DFT results

zinc-blende AsGa in F-43m, biaxially strained by +4.5% in the (001) plane, cell otherwise fixed
functional: DFT (PBE)
E<sub>strained</sub> − E<sub>unstrained</sub>: 36.58 meV/atom
mean in-plane stress σ<sub>∥</sub> (positive = tensile): 5.029 GPa